{"compound": "MgNb2C", "space_group": "R3m", "method": "r2SCAN+rVV10", "density of states within about 0.2 eV of the Fermi level [states/eV per atom]": 0.461, "mean Fermi velocity [10⁵ m/s]": 2.734}
{"compound": "NiCoFe2Mn", "space_group": "#99", "method": "GGA-PBEsol", "remark": "doubtful", "density of states within about 0.2 eV of the Fermi level [states/eV per atom]": 1.179, "spin polarisation near the Fermi level [%]": 0.94, "largest spin moment on one atom [μB]": 2.447}
{"compound": "CuCoLa2Si4", "space_group": "#38", "method": "PBEsol+SOC", "density of states within about 0.2 eV of the Fermi level [states/eV per atom]": 0.447}
{"compound": "Ga4AuAgPt2", "space_group": "#6", "system": "biaxially strained by +2% in the (010) plane", "method": "vdW-DF3-opt2", "density of states within about 0.2 eV of the Fermi level [states/eV per atom]": 0.253}
{"compound": "IrCa3O6", "space_group": "#225", "method": "r²SCAN", "remark": "doubtful: two programs disagree under PBEsol", "density of states within about 0.2 eV of the Fermi level [states/eV per atom]": 0.691}
{"compound": "Al5Ni2Co2W", "space_group": "#160", "method": "HSE", "density of states within about 0.2 eV of the Fermi level [states/eV per atom]": 0.402}
{"compound": "VMo2Te6", "space_group": "#12", "method": "r2SCAN+rVV10", "density of states within about 0.2 eV of the Fermi level [states/eV per atom]": 0.412, "spin polarisation near the Fermi level [%]": 28.83, "largest spin moment on one atom [μB]": 1.937}
{"compound": "Pt3Ta4", "space_group": "#191", "method": "WC", "density of states within about 0.2 eV of the Fermi level [states/eV per atom]": 0.597}
{"compound": "TiTaNbCo", "space_group": "F-43m", "method": "r²SCAN", "density of states within about 0.2 eV of the Fermi level [states/eV per atom]": 1.024, "shear modulus (Hill average) [GPa]": 63.82, "Young's modulus (Hill average) [GPa]": 171.5, "elastic constant C11 [GPa]": 308.6, "elastic constant C12 [GPa]": 119.5, "elastic constant C44 [GPa]": 48.83}
{"compound": "InAu2Pu2", "space_group": "#127", "method": "r²SCAN", "remark": "not the ground state", "density of states within about 0.2 eV of the Fermi level [states/eV per atom]": 1.269, "spin polarisation near the Fermi level [%]": 60.03, "largest spin moment on one atom [μB]": 5.029}
{"compound": "SnPd", "space_group": "#62", "system": "[010] axis strained uniaxially by +1.6%", "method": "WC", "density of states within about 0.2 eV of the Fermi level [states/eV per atom]": 0.255}
{"compound": "Ti2Se", "space_group": "P63/mmc", "method": "HSE", "density of states within about 0.2 eV of the Fermi level [states/eV per atom]": 0.432, "shear modulus (Hill average) [GPa]": 54.27, "Young's modulus (Hill average) [GPa]": 142.7, "elastic constant C11 [GPa]": 158.3, "elastic constant C12 [GPa]": 112.9, "elastic constant C13 [GPa]": 87.36}
{"compound": "PtNi3Ge2", "space_group": "P4mm", "method": "PBEsol+SOC", "density of states within about 0.2 eV of the Fermi level [states/eV per atom]": 0.241}
{"compound": "Al3AuTi4", "space_group": "#123", "system": "at the lattice parameters of Ti4AuIn3", "method": "HISS+SOC", "density of states within about 0.2 eV of the Fermi level [states/eV per atom]": 0.628}
{"compound": "In3S4", "space_group": "#12", "method": "GGA-PBEsol", "density of states within about 0.2 eV of the Fermi level [states/eV per atom]": 0.176, "shear modulus (Hill average) [GPa]": 23.92, "Young's modulus (Hill average) [GPa]": 62.49, "energy relative to the Fd-3m structure [meV/atom]": -2.21, "Poisson's ratio (Hill average)": 0.306, "longitudinal speed of sound in a polycrystal [km/s]": 4.164}
{"compound": "Ir2PtSi2", "space_group": "#164", "method": "r²SCAN", "density of states within about 0.2 eV of the Fermi level [states/eV per atom]": 0.461}
{"compound": "Fe2Sb3", "space_group": "#167", "system": "biaxially strained by +1.5% in the (0001) plane", "method": "BLYP", "density of states within about 0.2 eV of the Fermi level [states/eV per atom]": 0.757, "spin polarisation near the Fermi level [%]": -24.49, "largest spin moment on one atom [μB]": 0.698}
{"compound": "FeCoAs", "space_group": "P-62m", "method": "rSCAN", "density of states within about 0.2 eV of the Fermi level [states/eV per atom]": 0.579, "spin polarisation near the Fermi level [%]": -28.94, "largest spin moment on one atom [μB]": 2.782}
{"compound": "ordered Hf0.2Zr0.8N", "space_group": "#139", "method": "EV93", "density of states within about 0.2 eV of the Fermi level [states/eV per atom]": 0.331}
{"compound": "Al5Ag3IrRu", "space_group": "#8", "method": "vdW-DF-C09", "density of states within about 0.2 eV of the Fermi level [states/eV per atom]": 0.317}
{"compound": "Cu3PdSr4", "space_group": "#25", "method": "vdW-DF-cx", "density of states within about 0.2 eV of the Fermi level [states/eV per atom]": 0.480}
{"compound": "Pd2Fe7", "space_group": "#164", "method": "DFT-LDA", "density of states within about 0.2 eV of the Fermi level [states/eV per atom]": 1.026, "spin polarisation near the Fermi level [%]": -61.73, "largest spin moment on one atom [μB]": 2.695}
{"compound": "Mn4WTi", "space_group": "#216", "method": "r²SCAN", "density of states within about 0.2 eV of the Fermi level [states/eV per atom]": 1.419}
{"compound": "MoWSi3C5", "space_group": "#160", "system": "biaxially strained by -4.5% in the (0001) plane", "method": "HSE", "density of states within about 0.2 eV of the Fermi level [states/eV per atom]": 0.312}
{"compound": "MoSrF6", "space_group": "#148", "method": "r²SCAN", "density of states within about 0.2 eV of the Fermi level [states/eV per atom]": 0.982, "spin polarisation near the Fermi level [%]": 100, "largest spin moment on one atom [μB]": 1.747}
{"compound": "AuRh6Cr", "space_group": "#123", "method": "GGA-PBEsol", "density of states within about 0.2 eV of the Fermi level [states/eV per atom]": 1.043, "spin polarisation near the Fermi level [%]": 11.51, "shear modulus (Hill average) [GPa]": 141.2, "Young's modulus (Hill average) [GPa]": 360.8, "elastic constant C11 [GPa]": 408.6, "elastic constant C12 [GPa]": 218.9}
{"compound": "Zr3S3Se2Te", "space_group": "#156", "system": "biaxially strained by +1.6% in the (0001) plane", "method": "vdW-DF-C09", "density of states within about 0.2 eV of the Fermi level [states/eV per atom]": 0.227}
{"compound": "Fe3Sr2O5", "space_group": "#71", "system": "at the lattice parameters of Sr2Cu3O5", "method": "GGA-PBEsol", "density of states within about 0.2 eV of the Fermi level [states/eV per atom]": 0.419, "spin polarisation near the Fermi level [%]": -68.95, "largest spin moment on one atom [μB]": 3.383}
{"compound": "Ni2Rh5Mn", "space_group": "#139", "method": "v2-sregTM", "remark": "doubtful", "density of states within about 0.2 eV of the Fermi level [states/eV per atom]": 1.174, "spin polarisation near the Fermi level [%]": 21.15, "largest spin moment on one atom [μB]": 3.327}
{"compound": "InSc4MgC2", "space_group": "#187", "method": "r²SCAN", "density of states within about 0.2 eV of the Fermi level [states/eV per atom]": 0.595}
{"compound": "Ga3Ir2Mg2", "space_group": "#12", "system": "biaxially strained by +2.4% in the (001) plane", "method": "mBEEF", "density of states within about 0.2 eV of the Fermi level [states/eV per atom]": 0.387}
{"compound": "Al3LaMg4", "space_group": "#123", "system": "biaxially strained by -2% in the (100) plane", "method": "r²SCAN", "density of states within about 0.2 eV of the Fermi level [states/eV per atom]": 0.336, "energy relative to the unstrained cell [meV/atom]": 6.195, "mean in-plane stress, positive in tension [GPa]": -2.139}